[HSE06] C on N's site with added H near the interface of pseudomorphic Al0.25Ga0.75N on GaN(0001), 3.6 Å into the Al0.25Ga0.75N from interface 1, the Ga face, (0001), of GaN against Al0.25Ga0.75N (remark: one site in one model; not checked against measurements): binding energy (positive if bound) relative to interstitial H 5.0 Å into the Al0.25Ga0.75N (Fermi level at the VBM of GaN) = 0.32 eV, binding energy (positive if bound) relative to interstitial H 5.0 Å into the Al0.25Ga0.75N (Fermi level at mid-gap of GaN) = 1.38 eV, binding energy (positive if bound) relative to interstitial H 5.0 Å into the Al0.25Ga0.75N (Fermi level at the CBM of GaN) = 0.61 eV